Task: estimate the r2SCAN result for SrCa4La2Hg (P4/mmm).
Answer: formation energy -0.12 eV per atom

Q: What does HSEsol give for KAlTe2 (I-4m2, No. 119)?
A: The formation energy is -0.86 eV per atom.